Calculated properties

two-step (AB) thermal ALD of W on single-crystal W(110), A = W(CO)6, B = N2O, doses: 10 Pa for 2 s then 100 Pa for 10 s, with 5 s purges / a mean-field microkinetic model on optB88-vdW//rev-vdW-DF2 (worse than guessing on published processes) (remark: this model missed its lab check; the model has no sink for the precursor's carbon, so any that stays limits growth; saturation is unsure, as dense layers rebuild the surface; self-limited growth, with solid W17O47 favoured) / net W growth per cycle (100 °C) 0.31 atoms/nm²